InGaZnO₄ in a low-density amorphous state at 5.24 g/cm³, In atom (neighbours O at 2.10, 2.14, 2.16, 2.21, 2.32 and 2.33 Å; nearest metal In at 3.09 Å; 4.49 Å from the defect) at an O vacancy holding two H (charge +1; as two H on metals; the missing O was bonded to 2 In and 2 Zn; nearest metals In at 2.0 Å, In at 2.2 Å, Zn at 2.2 Å, Zn at 2.3 Å and Ga at 3.4 Å) by DFT (r2SCAN) (remark: a learned potential made the glass; this method's Ga and In couplings were 30 to 70% too small in two measured radicals; the isotropic part lacks core polarization; this form is never the stable one in HSE06) => A_iso(¹¹⁵In) -44.5 MHz, ¹¹⁵In hyperfine coupling tensor principal component (smallest in magnitude) -37.0 MHz, ¹¹⁵In hyperfine coupling tensor principal component (intermediate in magnitude) -47.4 MHz, principal ¹¹⁵In hyperfine coupling constant of greatest magnitude -49.1 MHz